Calculated properties

[PBEsol ΔSCF on r2SCAN+rVV10 geometries] bare Mo(110), surface Mo atom (bonded to H and 10 Mo, and to C and Pt of the adsorbate; 0.1 Å above the adsorbate-free surface's top heavy atom) beside intact adsorbed Pt(MeCp)Me3, coverage 0.89 per nm² (remark: its lab check passed, but had no case like this; partly dissociated, with a bond stretched by over 18%): Mo 3d5/2 core-level binding energy (CLBE, Fermi-level reference, aligned to one measured peak) = 227.90 eV, Mo 3d5/2 binding energy shift relative to the substrate peak = 0.01 eV
[r2SCAN-D4//PBE0-D3(BJ)] gas-phase reaction Co(MeCp)(cod) → Co(cod) + MeCp, cod: 1,5-cyclooctadiene (remark: not checked against measurements): ΔH_diss(298 K) of the bond = 388.9 kJ mol⁻¹
[r2SCAN + spin-orbit coupling] CaMo6S8 (space group R-3), r2SCAN structure: ⟨vF⟩ = 1.65 ×10⁵ m/s
[DFT (r2SCAN)] SiC (space group P6_3mc), substitutional As on the Si site at the C core of the basal 30° Shockley partial dislocation, 4H polytype, Burgers vector 1/3⟨1-100⟩, line along ⟨11-20⟩, glide plane (0001), core structure: glide set, with its core atoms paired along the line, one defect per 12.3 Å of line (remark: this method missed its lab check in Si): binding energy to the dislocation in charge state +1 (positive = attractive) = 0.22 eV
[ωB97M-V//ωB97X-D3(BJ)] gas-phase dissociative electron attachment e⁻ + InMe(CF3) → In(CF3)⁻ + CH3 (remark: not checked against measurements): thermochemical threshold Eth(0 K) = 0.21 eV
[rev-vdW-DF2//r2SCAN+rVV10] bare Cu(111) slab, reaction AlMe2(OiPr) → C5H12AlO* + H* (by C-H scission; AlMe2(OiPr) = isopropoxodimethylaluminium) at a full inhibitor layer of butanethiol (bound by BuSH → C4H9S* + ½ H2; 6.1 per nm²), less one molecule per cell,, 1.48 nm² supercell (remark: not checked against measurements; an unconfirmed saddle; the inhibitors move aside, over an unknown barrier): ΔETS (vs. separated reactants) = 0.90 eV, ETS − EIS, with the adsorbed state as initial state (IS) = 1.49 eV, TS energy on the inhibited surface relative to that on the uninhibited surface, each at its best site = 1.25 eV
[PBEsol on r2SCAN geometries] ZnSe (space group F-43m), 1/6[11-2](111) slip, slip between the narrowly spaced planes (glide set), 10×10²⁰ conduction electrons per cubic centimetre (remark: not checked against measurements): unstable stacking-fault energy, relaxed only along the normal = 741 mJ/m², generalised stacking fault energy at complete slip, with relaxation restricted to the normal direction = 30.2 mJ/m²
[DFT (r2SCAN)] amorphous mixed oxide of indium, gallium and zinc in the atomic proportions 1:1:4, O atom (bonded to 2 Ga and 1 Zn; 2.77 Å from the defect) at interstitial H (charge -1; as a hydroxyl; nearest metals Ga at 2.4 Å, Zn at 2.5 Å, Zn at 2.6 Å, Ga at 2.8 Å and Ga at 3.0 Å) (remark: such values missed their lab check; a learned potential made the glass; it may ionize in a larger cell; metals trap two of the electrons, and in HSE06 such forms are almost never as stable as charge +1): oxygen-17 quadrupolar coupling C_Q = 5.14 MHz, EFG asymmetry parameter η = 0.37